Computed values

| Compound | Space group | System | measured | Functional | Remark | Result |
|---|---|---|---|---|---|---|
| hexagonal zirconium carbide (ZrC) | P6_3/mmc | - | - | PBEsol | - | elastic stiffness c44 178.3 GPa |
| hexagonal gallium(II) sulfide (GaS) | P6_3mc | two-dimensional crystal, 2L | GaS (P63/mmc): ionisation energy = 6.5 eV | r²SCAN+D3(BJ) | - | ionisation energy 6.2 eV |
| trigonal GaAl2As2Sb | P3m1 | - | - | LDA | doubtful: it includes the strain energy of another functional's geometry | E_f -0.3 eV per atom |
| tetragonal WMo3 | P4/mmm | +1.5% biaxial strain in the (001) plane | - | r²SCAN | - | density of states within about 0.4 eV of the Fermi energy 0.536 states/eV per atom |
| CdCl2-type nickel iodide | R-3m | two-dimensional crystal, 4L | - | PBE+D3(BJ) | not the ground state | average nearest-neighbor distance ⟨dNN⟩ 2.712 Å; separation of the outermost nuclei along the surface normal 22.46 Å; mean interlayer d-spacing 6.478 Å |
| AlIn5Te3Se3 | - | two-dimensional crystal | - | HSE06 | doubtful: it includes the strain energy of another functional's geometry | ΔE_mix vs. isostructural 2D In2TeSe and 2D Al2TeSe -3.473 meV per atom |
| trigonal TiCrAlC | P-3m1 | (10-10) slab, 7.7 Å thick layer | - | PBEsol | doubtful: it includes the strain energy of another functional's geometry | γ_surf 3.1 J m-2 |
| zinc-blende AlAs | F-43m | S substituting for As, 1 in 16 | undoped AlAs (zinc blende, F-43m): band gap = 2.15 eV (300 K, indirect) | PBE | - | calculated largest Eg near the Fermi energy 1.367 eV; calculated E_gap (HOMO-LUMO) 0.000 eV |
| hexagonal MgZnO2 | P-6m2 | N at the O position (NO) (next to 3 Mg and 2 Zn), site fraction 1/16 | Mg0.5Zn0.5O (alloy): band gap = 4.5 eV (film, metastable solid solution) | PBE | - | calculated largest Eg near the Fermi energy 0.738 eV; calculated E_gap (HOMO-LUMO) 0.000 eV |
| rhombohedral Ni2Al5 | R-3m | Si at the Al position (SiAl) (site 2 of 3), site fraction 1/20 | - | PBE | doubtful: it includes the strain energy of another functional's geometry | substitutional energy 0.3 eV |
| hexagonal W3MoS8 | P-6m2 | Ta at the W position (TaW) (site 1 of 2), 16.7% Ta doping | - | PBE+D3(BJ) | - | a-axis lattice constant 3.171 Å; lattice parameter c 24.14 Å; average of the 6 shortest interatomic distances from the doping site 2.439 Å; ΔV/V (per-atom volumes) 0.853 % |
| SiGeO4 | P1 | - | - | r²SCAN+D3(BJ)-ATM | - | low-frequency dielectric constant 4 |
| W3GeSi5 | Cm | (010) surface, 6.8 Å film | - | PBEsol | - | density of states within about 0.2 eV of the Fermi energy 0.697 states/eV per atom |
| trigonal NbSSe | P3m1 | In at the Nb position (InNb) (site 1 of 4), 25% In doping | - | PBEsol | doubtful: the average over energy may be far from the value at the Fermi level itself, and can even change the other way | density of states within about 0.4 eV of the Fermi energy 0.667 states/eV per atom |
| trigonal GaAlNAs | P3m1 | (11-20) slab, 7.1 Å thick layer | - | PBEsol | - | γ_surf 0.2 J m-2 |
| rhombohedral NaSbSSe | R3m | - | - | PET-OMat-S (machine-learned potential) | - | V/N 25 Å3/atom |
| rhombohedral CdZn4S3Te2 | R3m | (11-20) slab, 8.3 Å thick layer | - | PBE | - | E_vac − E_CBM 3.8 eV |
| orthorhombic WMoTe4 | Pmn2_1 | - | - | PBE | doubtful: it includes the strain energy of another functional's geometry | E_f -0.2 eV per atom |
| monoclinic InGaP2 | Cm | - | - | r²SCAN | - | a-axis lattice constant 13.50 Å; lattice constant b 3.986 Å; lattice parameter c 11.44 Å |
| ZrO2 | - | (010) film, about 8 Å thick, with Hf for the outermost Zr | - | TPSS | - | E_vac − E_CBM 1.6 eV |
| LiOsO3 | R-3c | (11-20) surface, 5.1 Å film | - | PBE | - | electron work function 5.1 eV |
| cubic Tl2WCl6 | Fm-3m | neutral W vacancy (VW), 36-atom supercell, referenced to the pure elements | - | PBE | - | defect formation enthalpy ΔHf 0.0 eV |
| tetragonal Cu2InGaSe4 | I-42m | - | - | LDA | - | bulk modulus K 72 GPa |
| B20 RhSn | - | (001) slab, 5.1 Å thick layer | - | PBEsol | - | density of states within about 0.2 eV of the Fermi energy 0.552 states/eV per atom |
| TiVS2 | Pmc21 | (010) surface, 5.8 Å film | - | PBEsol | - | γ_surf 1.9 J m-2 |
| rhombohedral GaAlSb2 | R3m | neutral Al-on-Ga antisite defect (AlGa), 28 atoms per supercell | - | PBE0 | - | calculated largest Eg near the Fermi energy 1.893 eV; calculated E_gap (HOMO-LUMO) 1.893 eV |
| Co2Si | Pnma | (001) surface, 10.5 Å film | - | CHGNet 0.3.0 (machine-learned potential) | - | γ_surf 1.8 J m-2 |
| ZrSnSe4 | - | two-dimensional crystal | - | PBE | - | electron work function 6.0 eV |
| monoclinic AlBN2 | Cm | (010) slab, 5.3 Å thick layer | - | PBEsol | - | γ_surf 1.9 J m-2 |
| trigonal SnSi3 | P3m1 | (11-20) slab, H-capped slab of thickness 8.0 Å | - | r²SCAN | - | E_vac − E_CBM 3.1 eV |
| rhombohedral GeSb2SeTe3 | R3m | two-dimensional crystal, 1L | - | LDA | doubtful: it includes the strain energy of another functional's geometry | E_f -0.1 eV per atom |
| BaFe2Al9 | P6/mmm | neutral O interstitial, 24-atom cell, from the pure elements | - | PBEsol | - | defect formation enthalpy ΔHf -1.3 eV |